First-principles data

Formula	System	Method	Crystal density [g/cc]
solid Hf2(C7H17N2O)2(OEt)6 (C7H17N2O has SMILES CN(C)CC([O-])CN(C)C)	molecular crystal, space group P-1, 2 formula units per primitive cell, hypothetical packing copied from the Ti analogue, an ordered model of a disordered crystal	rev-vdW-DF2	1.709